Computed values

r2SCAN+U run on SrMn(CO3)2 (R-3c) finished: largest atomic moment = 4.29 μB, magnetisation = 0.00 T, lead of parallel spins over the best other order = -4 meV per magnetic atom
r2SCAN+rVV10 run on Ga2TaTe5 (P21/m) finished: formation energy = -0.35 eV per atom